First-principles data

| Formula | Space group | Functional | Result |
|---|---|---|---|
| orthorhombic Na2KBO3 | Pmmn, No. 59 | r²SCAN | K 3p electron count per atom (filled states) 6.0; centre of gravity of the occupied K 3p states with respect to the top of the valence band -13.06 eV; B 2p electron count per atom (filled states) 1.1; centre of gravity of the occupied B 2p states with respect to the top of the valence band -4.04 eV; O 2p electron count per atom (filled states) 5.1; centre of gravity of the occupied O 2p states with respect to the top of the valence band -2.37 eV |
| monoclinic Bi3TlLi2S6 | C2/m, No. 12 | r²SCAN | S 3p electron count per atom (filled states) 4.8; centre of gravity of the occupied S 3p states with respect to the top of the valence band -2.67 eV |
| tetragonal Co9GdSi4 | I4/mcm, No. 140 | r²SCAN | Gd 5d electron count per atom (filled states) 2.3; gadolinium 5d band centre (filled states only, Fermi level at zero) -3.04 eV; Gd 4f electron count per atom (filled states) 7.1; gadolinium 4f band centre (filled states only, Fermi level at zero) -4.93 eV; Co 3d electron count per atom (filled states) 7.9; cobalt 3d band centre (filled states only, Fermi level at zero) -2.41 eV |
| Ti4Pd5 | P63/mcm | r²SCAN | Ti 3d electron count per atom (filled states) 2.8; titanium 3d band centre (filled states only, Fermi level at zero) -2.00 eV; Pd 4d electron count per atom (filled states) 9.2; palladium 4d band centre (filled states only, Fermi level at zero) -3.81 eV |